Calculated properties

r²SCAN+rVV10 run on C₈H₁₁BF₄N₆O₂ (P-1, No. 2) finished: electron effective mass along b = 2.7 m0
r²SCAN run on NbPuRbO₆ (C2, No. 5) finished: m_e*[100] = 27 m0, electron effective mass along b = 29 m0